{"formula": "missing oxygen atom in an amorphous InGaZnO4 network quenched at 270 K/ps", "case": "number of atoms: 168, sample index: 8", "xc": "r²SCAN", "remark": "a learned potential made the glass; not checked against measurements; corrected for the glass's own relaxation", "migration energy for long-range transport measured from the global-minimum site, charge state +2 [eV]": 1.30}